Simulation summary

- InGaN2 (P3m1), -3% isotropic strain within the (0001) plane: GFN1-xTB (tight binding) ΔE vs. the undeformed cell 14.13 meV atom⁻¹, average in-plane normal stress (+ tensile, − compressive) -5.314 GPa
- BeTe (F-43m), -1.6% isotropic strain within the (001) plane: LAK ΔE vs. the undeformed cell 4.327 meV atom⁻¹, average in-plane normal stress (+ tensile, − compressive) -1.897 GPa
- LiPN2 (I-42d), +1% strain applied along the [100] axis: r2SCAN meta-GGA ΔE vs. the undeformed cell 0.551 meV atom⁻¹, stress along the uniaxial loading direction (positive for tension) 2.082 GPa
- cubic SrCl2, -4.5% strain applied along the [111] axis: DFT (PBE) ΔE vs. the undeformed cell 4.599 meV atom⁻¹, stress along the uniaxial loading direction (positive for tension) -1.171 GPa
- 6H-SiC (P63mc), +1.6% uniaxial strain along [0001]: DFT (PBEsol) ΔE vs. the undeformed cell 4.308 meV atom⁻¹, stress along the uniaxial loading direction (positive for tension) 8.320 GPa
- purple plague (AuAl2) (Fm-3m), +1% biaxial strain in the (001) plane: SevenNet-l3i5 (machine-learned potential) ΔE vs. the undeformed cell 0.919 meV atom⁻¹, average in-plane normal stress (+ tensile, − compressive) 0.797 GPa
- GeSiC2 (R3m), +3% (0001) biaxial strain, out-of-plane dimension fixed: PET-OMAD-S+D3(BJ) (machine-learned potential) ΔE vs. the undeformed cell 30.71 meV atom⁻¹, average in-plane normal stress (+ tensile, − compressive) 13.29 GPa
- KLiSe (P4/nmm), +0.75% isotropic strain within the (110) plane: DFT (PBEsol) ΔE vs. the undeformed cell 0.270 meV atom⁻¹, average in-plane normal stress (+ tensile, − compressive) 0.423 GPa
- KZnSb (P-6m2), +4.5% isotropic strain within the (0001) plane: PET-MAD-S 1.6 (machine-learned potential) ΔE vs. the undeformed cell 37.26 meV atom⁻¹, average in-plane normal stress (+ tensile, − compressive) 3.835 GPa
- L10 TiAl, +1.5% isotropic strain within the (001) plane: PET-OMAD-S (machine-learned potential) ΔE vs. the undeformed cell 2.799 meV atom⁻¹, average in-plane normal stress (+ tensile, − compressive) 1.800 GPa
- tetragonal PbTiO3 (P4mm), +2.4% (001) biaxial strain, out-of-plane dimension fixed: optB88-vdW ΔE vs. the undeformed cell 14.96 meV atom⁻¹, average in-plane normal stress (+ tensile, − compressive) 7.241 GPa
- rutile-type MgH2, [001], [100] shear strain component = +4.5%: PET-MAD-S 1.6 (machine-learned potential) ΔE vs. the undeformed cell 2.549 meV atom⁻¹, τ 1.795 GPa